| formula | symmetry | system | method | remark | result |
|---|---|---|---|---|---|
| La16Ni7VO24F16 | P1 | - | r²SCAN+U | - | ρ 6.43 g cm⁻³; energy above the convex hull of competing phases 136 meV per atom |
| ThSb3N | No. 11 | - | r²SCAN+rVV10 | - | ρ 7.75 g cm⁻³; energy above the convex hull of competing phases 84 meV per atom; energy of cohesion 4.72 eV per atom; density of states at the Fermi level 0.15 per eV per atom |
| TiAlCsO4 | No. 33 | - | r²SCAN+rVV10 | - | ρ 3.61 g cm⁻³; energy above the convex hull of competing phases 1 meV per atom; energy of cohesion 6.08 eV per atom |
| Al4Ba | No. 139 | - | r²SCAN, from the Fermi surface | - | mean plasma energy ħω_p 3.84 eV |
| ZnCd2MgLi4Te4Br4 | No. 26 | (140) facet | DFT-r2SCAN | - | surface energy per unit area 0.21 J m⁻² |
| SnSi2N4 | No. 148 | (11-20) facet | DFT-r2SCAN | - | surface energy per unit area 1.83 J m⁻² |
| HgLi2Cl4 | No. 65 | - | r²SCAN+rVV10 | - | ρ 4.11 g cm⁻³; energy above the convex hull of competing phases 37 meV per atom; energy of cohesion 2.86 eV per atom |
| Sc31AgSe32S16 | No. 12 | - | r²SCANh | - | heat of formation -2.02 eV per atom |
| HgK2Te | No. 123 | - | r²SCAN+rVV10, harmonic | - | softest optical mode frequency at the Γ point (r2SCAN, negative for an unstable mode) 8 cm⁻¹; highest q = 0 phonon frequency from the analytic part of the r2SCAN dynamical matrix 146 cm⁻¹; lowest cell-doubling phonon frequency (r2SCAN, negative if imaginary) -13 cm⁻¹; most negative vibrational frequency with the r2SCAN meta-GGA (0 if all frequencies are real) -13 cm⁻¹; highest r2SCAN phonon frequency 151 cm⁻¹ |
| V14Mo14PoO76 | R3 | - | r²SCAN+rVV10 | - | heat of formation -2.15 eV per atom |
| B2 PdBe | Pm-3m | (211) surface | DFT-r2SCAN | - | surface energy per unit area 1.92 J m⁻² |
| Pt6Cu5LiO12 | No. 10 | - | DFT-r2SCAN | - | rigidity modulus 43 GPa; elastic modulus 120 GPa |
| MoCrO4 | No. 109 | - | r²SCAN+U | - | OER overpotential 0.32 V; free energy change from *OH to *O 1.55 eV; ΔG(*OH) 0.72 eV; absolute deviation of ΔG_O − ΔG_OH from 1.6 eV 0.05 eV |
| Be6KI13 | No. 148 | - | r²SCAN+rVV10 | - | K0 12 GPa |
| Mn5O8 | No. 12 | (31-1) facet | DFT-r2SCAN | - | surface energy per unit area 0.96 J m⁻² |
| TlAgMgHgS4 | I-4 | (001) surface | DFT-r2SCAN | may be polar | surface energy per unit area 0.59 J m⁻² |
| FeTiSi2 | No. 55 | - | DFT-r2SCAN | - | magnetization M 0.00 μB/atom |
| Mn2Rh3Sb | P-3m1 | - | DFT-r2SCAN | - | K0 185 GPa |
| Pr3AsO6 | No. 36 | - | DFT-r2SCAN | - | V/N 16.4 Å³/atom |
| TaCu3Te2Se2 | No. 35 | - | HSEsol | - | V/N 24.2 Å³/atom |
| Ca12Si3O20H4 | No. 18 | - | DFT-r2SCAN | - | energy above the convex hull of competing phases 39 meV per atom |
| Ga2NiO4 | No. 74 | - | r²SCAN+U | - | largest site-resolved magnetic moment 1.69 μB; volume magnetization μ0M 0.00 T; magnetic energy difference ΔE = E_other − EFM (lowest-energy other order) -6 meV per magnetic atom |
| GeNb2Te4 | P2/m | - | r²SCAN+rVV10 | - | magnetization M 0.00 μB/atom |
| Sc2AlN | P63/mmc | - | DFT-r2SCAN | - | largest site-resolved magnetic moment 0.14 μB; volume magnetization μ0M 0.13 T; absolute DOS spin polarization at EF 7 %; magnetic energy difference ΔE = E_other − EFM (lowest-energy other order) 16.3 meV per magnetic atom |